Simulation summary

Calculations on Hf migration by the vacancy mechanism in ZrSi2 in Cmcm (on Zr's site, paired with a vacancy of Zr, axes c < a < b) with DFT-r2SCAN yield a Bader charge of Hf in the lowest-energy configuration of 1.45 e, a magnetic moment of the hafnium atom in the minimum-energy configuration of 0 μ_B, a ground-state relaxation volume of -9.9 Å³ and a minimum Hf-Si distance in the ground state of 2.66 Å. With DFT-r2SCAN, we obtain for Rh (rhodium) in Fm$\bar{3}$m (strained along the (110) plane normal, no lateral cell relaxation) (remark: run without spin, though a magnetic state lies lower at the highest stress; past the first instability in r2SCAN) a dilatation at 12% applied strain in tension of 12.0 %, a dilatation at 15% applied strain in tension of 15.0 %, a dilatation at 18% applied strain in tension of 18.0 %, a dilatation at 21% applied strain in tension of 21.0 %, a dilatation at 24% applied strain in tension of 24.0 % and a dilatation at 27% applied strain in tension of 27.0 %. Calculations on an O atom (bonded to 4 Zn; 2.82 Å from the defect) at an O vacancy holding one H (charge -1; as H on metal; the missing O was bonded to 1 In and 3 Zn; nearest metals Zn at 1.9 Å, Zn at 2.0 Å, Zn at 2.1 Å, In at 2.2 Å and Zn at 3.1 Å) in amorphous InZnO_x (In/Zn = 1/3) with HSE06 on r²SCAN geometries (remark: such values missed their lab check; a learned potential made the glass; it may ionize in a larger cell; metals trap two of the electrons, and in HSE06 such forms are almost never as stable as charge +1) yield an electric quadrupole coupling constant C_Q of the O-17 nucleus of 2.11 MHz. With B3LYP-D4/C-PCM, we obtain for the second transition state for breaking the Si-O bond between Si(CH$_3$)(OH)$_2$ and OSiH$_3$ by HF$_2$⁻ ion in water, in a cluster model of a low-k organosilicate (no further explicit waters, etchant at 1 mol/L, associative path; at this point: Si-O breaks) a Si-O bond distance (bond to the leaving group) of 2.277 Å and a magnitude of the imaginary frequency ν‡ of 155 cm-1. Calculations on a Ge dangling bond back-bonded to three O atoms near the GeO$_2$/Ge(110) interface (2.0 Å from interface 2 on the amorphous GeO$_2$ side) with DFT-HSE06 (remark: one site in one model; this method missed its lab check) yield an ε(0/-1) − E$_{VBM}$, Ge of 0.58 eV. With DFT-r2SCAN, we obtain for S-doped Au Σ5 (310)[001] symmetric tilt grain boundary (fcc) (area per solute atom of 0.54 nm²) (remark: only its sign was checked against measurements) a Rice-Wang change in work of separation per solute atom, solute at its most stable site on either fracture surface (negative if embrittling) of -1.31 eV and a ΔW$_{sep}$ per unit area with the solute on its preferred fracture surface, at the most stable site of -0.39 J/m². With DFT-HSE06, we obtain for Ta on Hf's site next to Zr on Hf's site in monoclinic HfO2 in P21/c (charge -1, spin 1, about C1 symmetry) a net unpaired spin on all hafnium atoms combined of 0.16 electrons, a net unpaired spin on all oxygen atoms combined of 0.54 electrons, a net unpaired spin on all tantalum atoms combined of 1.24 electrons and a net unpaired spin on all zirconium atoms combined of 0.06 electrons. Calculations on an O atom (bonded to 3 Ga; 3.00 Å from the defect) at interstitial H (charge +1; as a hydroxyl; nearest metals Ga at 2.4 Å, Ga at 2.4 Å, Ga at 2.8 Å, Ga at 3.0 Å and Ga at 3.1 Å) in amorphous GaZnO_x (Ga/Zn = 5/1) with LAK on r²SCAN geometries (remark: such values missed their lab check; a learned potential made the glass) yield an electric quadrupole coupling constant C_Q of the O-17 nucleus of 3.73 MHz.